At the vdW-DF level, trigonal Li2HfBr6 (P-31m) shows a lowest optical phonon at the zone centre (negative if imaginary) of 56.03 cm⁻¹.

At the r²SCAN level, monoclinic Pb2CN2Cl2 (C2/m) shows a lowest optical phonon at the zone centre (negative if imaginary) of 47.36 cm⁻¹.

At the MACE-MPA-0 (machine-learned potential) level, monoclinic Ba2As2O7 (C2/m) shows a lowest optical phonon at the zone centre (negative if imaginary) of -54.68 cm⁻¹.

According to GGA-PBEsol, cubic HfPdCoGa (F-43m) has a lowest optical phonon at the zone centre (negative if imaginary) of 117.0 cm⁻¹.

According to MACE-MPA-0 (machine-learned potential), trigonal BaFeRhO6 (P312) has a lowest optical phonon at the zone centre (negative if imaginary) of 84.10 cm⁻¹.

According to GGA-PBEsol, tetragonal LaSiBi2 (P4/mmm) has a lowest optical phonon at the zone centre (negative if imaginary) of 69.38 cm⁻¹.

According to MACE-MPA-0 (machine-learned potential), TiBi2FeO6 (R3) has a lowest optical phonon at the zone centre (negative if imaginary) of 82.47 cm⁻¹.

At the PET-OMAD-S+D3(BJ) (machine-learned potential) level, monoclinic Sc6YInAl4N12 (Cm) shows a lowest optical phonon at the zone centre (negative if imaginary) of 61.49 cm⁻¹.

At the GGA-PBEsol level, orthorhombic Sr2Ga2Bi (Cmmm) shows a lowest optical phonon at the zone centre (negative if imaginary) of 62.55 cm⁻¹.

According to HSE, cubic TaRhCo4 (F-43m) (remark: doubtful) has a lowest optical phonon at the zone centre (negative if imaginary) of -276.3 cm⁻¹.

At the MACE-MPA-0 (machine-learned potential) level, orthorhombic Cd2MgSbBi (Cmc21) shows a lowest optical phonon at the zone centre (negative if imaginary) of 14.23 cm⁻¹.

At the PET-OMat-S (machine-learned potential) level, cubic TiCoP (F-43m) shows a lowest optical phonon at the zone centre (negative if imaginary) of 302.9 cm⁻¹.

At the rVV10 level, BNH2 (P43212) (at 1.5 GPa) shows a lowest optical phonon at the zone centre (negative if imaginary) of 61.55 cm⁻¹.

At the PET-OMat-S (machine-learned potential) level, monoclinic Ca2Fe2N3 (C2/m) shows a lowest optical phonon at the zone centre (negative if imaginary) of 169.0 cm⁻¹.

According to GGA-PBEsol, orthorhombic TaTe3Se (Ama2) has a lowest optical phonon at the zone centre (negative if imaginary) of 68.38 cm⁻¹.

According to HSE06+D3(BJ), C2Cl4N3P (Cmcm) (at 8 GPa) has a lowest optical phonon at the zone centre (negative if imaginary) of 42.76 cm⁻¹.

At the PET-OMat-S (machine-learned potential) level, tetragonal MnFeSn2 (P4/mmm) (remark: not the ground state) shows a lowest optical phonon at the zone centre (negative if imaginary) of 99.94 cm⁻¹.

At the PET-OMat-S (machine-learned potential) level, tetragonal MnCo2Pt9 (P4/mmm) shows a lowest optical phonon at the zone centre (negative if imaginary) of 57.47 cm⁻¹.

According to MACE-MPA-0 (machine-learned potential), FeAl6Ge2 (P-62m) has a lowest optical phonon at the zone centre (negative if imaginary) of 106.9 cm⁻¹.

According to GGA-PBEsol, BaCaAg2As2 (P-3m1) has a lowest optical phonon at the zone centre (negative if imaginary) of 29.42 cm⁻¹.

At the GGA-PBEsol level, tetragonal MnCu14Al (P4/mmm) shows a lowest optical phonon at the zone centre (negative if imaginary) of 106.9 cm⁻¹.

At the HSE level, MnFe2Ge3 (Cmmm) (remark: doubtful) shows a lowest optical phonon at the zone centre (negative if imaginary) of 102.4 cm⁻¹.

At the PET-OMat-S (machine-learned potential) level, monoclinic Co5Ni7 (C2/m) shows a lowest optical phonon at the zone centre (negative if imaginary) of 155.4 cm⁻¹.

At the HSE level, trigonal ZrAl5C4 (P3m1) shows a lowest optical phonon at the zone centre (negative if imaginary) of -84.83 cm⁻¹.

According to SevenNet-l3i5 (machine-learned potential), ZnIrBr6 (R-3) has a lowest optical phonon at the zone centre (negative if imaginary) of 55.73 cm⁻¹.

At the GGA-PBEsol level, rhombohedral NiAgSn6 (R-3) shows a lowest optical phonon at the zone centre (negative if imaginary) of 32.60 cm⁻¹.

According to PET-OMAD-S (machine-learned potential), hexagonal K2Au (P6/mmm) has a lowest optical phonon at the zone centre (negative if imaginary) of 57.27 cm⁻¹.

According to PET-OMat-S (machine-learned potential), Fe12Si5 (R32) has a lowest optical phonon at the zone centre (negative if imaginary) of 71.00 cm⁻¹.

At the MACE-MPA-0 (machine-learned potential) level, tetragonal Rh5Ni3 (I-4m2) shows a lowest optical phonon at the zone centre (negative if imaginary) of 119.1 cm⁻¹.

According to DFT-LDA, tetragonal RbAgC2 (P42/mmc) has a lowest optical phonon at the zone centre (negative if imaginary) of 20.65 cm⁻¹.

At the r²SCAN level, trigonal AuCuBrI (P3m1) shows a lowest optical phonon at the zone centre (negative if imaginary) of -33.57 cm⁻¹.

According to PET-OMAD-S (machine-learned potential), AuSbAs (P213) has a lowest optical phonon at the zone centre (negative if imaginary) of 50.49 cm⁻¹.